r2SCAN run on Sr2Rh2O7 (Fd-3m) finished: ΔHf = -1.6 eV/atom
r2SCAN run on CoNiSb6 (C2/m) finished: ΔHf = -0.1 eV/atom
r2SCAN run on Sr4MgRu3O12 (Im-3m) finished: ΔHf = -2.2 eV/atom
r2SCAN run on ScTa2Ga4 (I4/mmm) finished: ΔHf = -0.4 eV/atom